Task: estimate the r2SCAN+SOC result for the (11-20) surface plane of silver subfluoride (Ag2F) (4.6 Å thin film).
Answer: work function φ 4.33 eV

Task: estimate the PBEsol result for a Zr2IrAuSn2(11-20) slab [#160] (6.8 Å thin film).
Answer: work function φ 4.31 eV